First-principles data

compound  system  method  remark  average bond length d_avg between surface OH and its 2 coordinating cations [angstrom]  mean Bader charge q_B of surface OH species shared by 2 metal centres [e]
unsupported orthorhombic TiO2(100) film (α-PbO2 type, Pbcn, 6 cation layers)  Miller indices referred to a 4.5 × 5.5 × 4.9 Å cell, 1 HF adsorbed per 27 Å² surface cell on each side  r2SCAN+rVV10  not checked against measurements  1.99  -0.57